Calculations on monoclinic Si2CGe (space group Pm) (at 3 GPa) with SCAN yield a near-Fermi-level density of states (DOS, window half-width ≈ 0.2 eV) of 0.057 states/eV per atom. With DFT (PBE), we obtain for orthorhombic tungsten molybdenum manganese boride WMoMnB2 (space group Cmmm) a near-Fermi-level density of states (DOS, window half-width ≈ 0.2 eV) of 0.473 states/eV per atom, a spin polarization near EF of 7.83 % and a largest on-site spin moment of 1.841 μB. Calculations on cubic perovskite BaRuO3 (space group Pm-3m) (at 2 GPa) with DFT (PBE) yield a near-Fermi-level density of states (DOS, window half-width ≈ 0.2 eV) of 0.601 states/eV per atom, a spin polarization near EF of 1.12 % and a largest on-site spin moment of 0.825 μB. With WC, we obtain for trigonal cobalt platinum silicide CoPt2Si6 (space group P-3m1) a near-Fermi-level density of states (DOS, window half-width ≈ 0.2 eV) of 0.185 states/eV per atom. With DFT-LDA, we obtain for tetragonal intermetallic YCoGa5 (space group P4/mmm) a near-Fermi-level density of states (DOS, window half-width ≈ 0.2 eV) of 0.307 states/eV per atom. With DFT-LDA, we obtain for hexagonal WN (space group P-6m2) (+3.6% axial strain along [1-100] at fixed cross-section) a near-Fermi-level density of states (DOS, window half-width ≈ 0.2 eV) of 0.512 states/eV per atom, a mean Fermi speed of 6.989 10⁵ m/s and a σ (uniaxial, tension positive) of 22.67 GPa. Calculations on rhombohedral tantalum niobium nitride Ta2Nb3N5 (space group R-3m) with r2SCAN meta-GGA yield a near-Fermi-level density of states (DOS, window half-width ≈ 0.2 eV) of 0.439 states/eV per atom. With DFT (PBEsol), we obtain for the titanium nitride TiN (+0.75% isotropic strain within the (001) plane) a near-Fermi-level density of states (DOS, window half-width ≈ 0.2 eV) of 0.410 states/eV per atom, a mean Fermi speed of 7.215 10⁵ m/s, an energy difference ΔE with respect to the unstrained lattice of 2.083 meV atom⁻¹ and an average in-plane stress (σxx + σyy)/2 (tensile > 0) of 5.076 GPa. With MS2, we obtain for rhombohedral Ge2BiGaTe5 (space group R3m) a near-Fermi-level density of states (DOS, window half-width ≈ 0.2 eV) of 0.309 states/eV per atom. With revPBE, we obtain for orthorhombic iridium nickel ruthenium silicide IrNiRuSi6 (space group Imm2) a near-Fermi-level density of states (DOS, window half-width ≈ 0.2 eV) of 0.361 states/eV per atom. With DFT (PBE), we obtain for orthorhombic titanium niobium germanide TiNbGe4 (space group F222) a near-Fermi-level density of states (DOS, window half-width ≈ 0.2 eV) of 0.363 states/eV per atom. Calculations on hexagonal ZrReS2Te2 (space group P-6m2) with PBE+D3(BJ) yield a near-Fermi-level density of states (DOS, window half-width ≈ 0.2 eV) of 0.913 states/eV per atom, a spin polarization near EF of 3.16 % and a largest on-site spin moment of 0.039 μB. Calculations on hexagonal manganese telluride MnTe (space group P63/mmc) with vdW-DF (remark: doubtful) yield a near-Fermi-level density of states (DOS, window half-width ≈ 0.2 eV) of 0.173 states/eV per atom. With SCAN, we obtain for cubic VN a near-Fermi-level density of states (DOS, window half-width ≈ 0.2 eV) of 0.796 states/eV per atom and a mean Fermi speed of 4.474 10⁵ m/s. Calculations on η-AuSn4 (space group Ccce) with revPBE yield a near-Fermi-level density of states (DOS, window half-width ≈ 0.2 eV) of 0.438 states/eV per atom. With r²SCAN+rVV10, we obtain for rhombohedral GeAs2S2Te2 (space group R-3m) (remark: doubtful) a near-Fermi-level density of states (DOS, window half-width ≈ 0.2 eV) of 0.083 states/eV per atom.